Calculated properties

With rev-vdW-DF2, we obtain for an ordered monolayer of the carboxylic acid C3H6O2 (R-COOH → RCOO* + H*, R = ethyl, H* on a surface anion) on clean (10-10) facet of AlN (4.32 molecules per nm², 2 per cell) (remark: this kind of calculation missed its lab check) a film thickness from the topmost atom of the uncoated substrate to the topmost atom of the monolayer, ignoring hydrogen of 4.3 Å.
With r2SCAN on PBEsol geometries, we obtain for substitutional Ga on the Ag site at the 1/2⟨110⟩ edge dislocation in Ag (silver) (space group Fm-3m, #225) (Burgers vector 1/2⟨110⟩, line along ⟨112⟩, glide plane (111), one defect per 9.9 Å of line) (remark: this method missed its lab check) an E<sub>b</sub> to the dislocation, positive if attractive of 0.15 eV.
With rev-vdW-DF2, we obtain for the reaction SiHCl3* → SiHCl2* + Cl* on Si-terminated NiSi2(111) precovered with 8.7 Cl per nm² (1.15 nm² cell) (remark: this method missed its lab check on clean surfaces' barriers; the barrier may be too high, as the path starts above the reactants' lowest state; the surface itself rearranges; the layer rearranges into a higher form than its reference, and a lower one may exist; it binds differently on the clean surface) a transition-state energy relative to that on the clean surface, both referenced to the gas phase of 2.42 eV.
With TASK, we obtain for vacant O site near the boundary between Al<sub>2</sub>O<sub>3</sub> and GaN(0001) (4.8 Å into the amorphous Al2O3 from interface 1, the Ga face, (0001), of GaN against Al2O3) (remark: one site in one model; one charge is only metastable; includes a wider rearrangement of the stack; the defect moves or rebonds away from this site; a lower structure may be missing; the same calculation in HSE06 missed its lab check) a Fermi level position above the GaN VBM where the stable charge state changes between +2 and +1 of 3.74 eV.
With rev-vdW-DF2, we obtain for Ni(C<sub>2</sub>H<sub>4</sub>)Cl on Al-terminated NiAl(100) a net adsorbate charge (Bader partitioning of the electron density) of -3.09 e, an adsorption-induced work function shift Δφ for a surface area of 1.0 nm² per adsorbate of 0.21 eV and a maximum harmonic vibrational wavenumber of the adsorbate of 2957 cm^-1.
Calculations on H outdiffusion at Ir(211) (stepped surface) (the most weakly bound atom of an adsorbed layer of 15.1 H atoms/nm² (11 per cell), with the others left on the surface, from its most stable site up to 2.15 Å deep to that on the surface, no tunneling) with BEEF-vdW + harmonic transition-state theory on rescaled rev-vdW-DF2 geometries and vibrations (remark: not checked against measurements; a lower route may have been missed; almost no barrier, so only a formal rate) yield a decimal logarithm of the rate constant k in reciprocal seconds at 200 °C of 12.6, a decimal logarithm of the rate constant k in reciprocal seconds at 300 °C of 12.7 and a decimal logarithm of the rate constant k in reciprocal seconds at 400 °C of 12.8.
With r2SCAN, we obtain for a pair made of Hf substituting for La and interstitial O in hexagonal lanthanum oxide (charge -1, atom: O with 1 Hf at 2.03 Å and 3 La at 2.49 to 2.58 Å, 2.0 Å from the defect) a ground-state partial charge on oxygen from Bader analysis of -1.37 e and a Bader charge difference Δq of O (defective minus pristine crystal) of -0.01 e.
With HSE06 ΔSCF, we obtain for a Zn atom (bonded to 2 O at 1.95 to 1.97 Å and 1 Ga at 2.40 Å; 1.6 Å from the defect's centre; 0.6 Å into the amorphous InGaZn4O7 from the interface) at an O vacancy (charge 0; 2.0 Å into the amorphous InGaZn4O7 from the interface) in a stack of amorphous HfO2 on amorphous InGaZn4O7 (remark: atoms' shifts narrowly missed their lab check; one small model of the interface; includes a wider rearrangement of the stack; atoms move off their sites) a ΔE<sub>B</sub>(Zn 2p) relative to the same atom in the defect-free system of 0.23 eV.